Crystal & Symmetry & System & Functional & Result \\
\hline
MgRu2ZnGa2 & P-3m1, trigonal & - & r2SCAN+SOC & density of electronic states g(E) within roughly 0.2 eV on either side of the Fermi level 0.427 states/eV per atom \\
Hf3MoCN3 & Pm-3m & - & PBEsol+SOC & density of electronic states g(E) within roughly 0.2 eV on either side of the Fermi level 0.460 states/eV per atom; largest single-site spin moment (m_max) 0.682 Bohr magnetons; maximum absolute m_orb over all atomic sites 0.032 Bohr magnetons \\
Sc2HfSnC & P4/mmm, tetragonal & - & LDA (VWN) & density of electronic states g(E) within roughly 0.2 eV on either side of the Fermi level 0.523 states/eV per atom \\
rocksalt TaC & - & - & LDA (VWN) & density of electronic states g(E) within roughly 0.2 eV on either side of the Fermi level 0.317 states/eV per atom; mean Fermi speed 9.400 10⁵ m/s \\
MoP2 & Cmc21, orthorhombic & -1.5% uniaxial strain along [100], other dimensions held & DFT-LDA & density of electronic states g(E) within roughly 0.2 eV on either side of the Fermi level 0.167 states/eV per atom \\
Sn3Se4Te2 & P-3m1, trigonal & - & rev-vdW-DF2 & density of electronic states g(E) within roughly 0.2 eV on either side of the Fermi level 0.335 states/eV per atom; G_Hill 10.95 GPa; Hill-averaged Young's modulus 28.78 GPa; C11 65.66 GPa; C12 22.80 GPa; C13 22.20 GPa \\
TiNbNi2Zn2 & P-3m1, trigonal & -2% uniaxial strain along [1-100] & r2SCAN+rVV10 & density of electronic states g(E) within roughly 0.2 eV on either side of the Fermi level 0.411 states/eV per atom; energy relative to the unstrained structure 4.381 meV atom⁻¹; uniaxial stress (+ tensile, − compressive) -5.322 GPa \\
InCu3O2 & R-3m & at 5 GPa & OFR2 & density of electronic states g(E) within roughly 0.2 eV on either side of the Fermi level 0.110 states/eV per atom \\